First-principles data

| crystal | system | theory | remark | electrostatic potential step (vacuum above minus below) [mV] |
|---|---|---|---|---|
| a parallel bilayer of GaSe-type AlTe on InSe in AbbA AbbA stacking | sites lettered from the bottom, anions in capitals, strained to a common lattice | optB86b-vdW | not checked against measurements | 114.9 |